Simulation summary

DFT (PBEsol) predicts that ScTiIr2 (space group No. 123) has a density of 12.79 g/cm³, a mean distance to the nearest neighbour of 2.689 Å, a lattice constant a of 3.009 Å, a lattice constant c of 6.841 Å and a mean distance from the Ir site to its 13 nearest neighbours of 2.849 Å.